Computed values

We ran RPBE on Rh(111) with adsorbed CF and no other surface species or termination layer (molecularly adsorbed at 1.01 per nm²) and found that its shortest C-Rh bond length between adsorbate and surface is 1.98 Å.